{"compound": "FeAsCl", "space_group": "Pmn2₁, no. 31", "system": "under 2.5 GPa", "method": "GW (G0W0@PBE)", "calculated minimum direct band gap [eV]": 0.577}
{"compound": "TaNbC₂", "space_group": "P4/mmm, no. 123", "method": "LDA", "mean magnitude of the group velocity on the Fermi surface [10⁵ m/s]": 8.702}